| Crystal | Symmetry | System | Method | Remark | Energy relative to the R3m order [meV/atom] |
|---|---|---|---|---|---|
| monoclinic Bi3Sb5 | Cm | ordered Cm structure with 42% unlike-atom pairs | PBE+D3(BJ) | - | 13.21 |
| orthorhombic As3B3GaSb | Ima2 | ordered Cm structure with 42% unlike-atom pairs | DFT-HSE06 | doubtful: it includes the strain energy of another functional's geometry | 9.284 |
| GaAlAs2 | F-43m | - | AM05 | doubtful: it includes the strain energy of another functional's geometry | 0.006 |
| tetragonal Al2NP | P-4m2 | ordered Pm structure with 67% unlike-atom pairs | PET-OMat-S (machine-learned potential) | - | -65.71 |
| In2PAs | P-4m2 | - | DFT-r2SCAN | - | -1.260 |
| Y3Sc4N7 | R-3m | R-3m order with 29% unlike pairs | HSEsol | doubtful: it includes the strain energy of another functional's geometry | -0.135 |
| cubic GaInSb2 | F-43m | - | DFT-PBE | doubtful: it includes the strain energy of another functional's geometry | -0.016 |
| triclinic OSc2SeTe | P1 | - | DFT-PBE | doubtful: it includes the strain energy of another functional's geometry | -0.144 |
| Sr2SeSO2 | Cc | - | DFT-r2SCAN | doubtful: it includes the strain energy of another functional's geometry | -15.26 |
| orthorhombic C2SiTi | Ima2 | - | rVV10 | doubtful: it includes the strain energy of another functional's geometry | 27.03 |
| orthorhombic AsGa2Sb | Ima2 | - | DFT (LDA) | doubtful: it includes the strain energy of another functional's geometry | -2.134 |
| LiGaSe2 | P-4m2 | Pm order with 67% unlike pairs | DFT-HSE06 | doubtful: it includes the strain energy of another functional's geometry | -95.10 |
| orthorhombic SSeZn2 | Ima2 | - | PET-OMAD-S (machine-learned potential) | - | -1.295 |
| rhombohedral B2NP | R3m | ordered Pm structure with 50% unlike-atom pairs | PET-OMat-S (machine-learned potential) | - | 1.243 |
| tetragonal C2NbSi | P-4m2 | ordered Pm structure with 67% unlike-atom pairs | DFT-PBEsol | doubtful: it includes the strain energy of another functional's geometry | 116.1 |
| Cd2SeTe | F-43m | - | DFT (LDA) | doubtful: it includes the strain energy of another functional's geometry | 0.306 |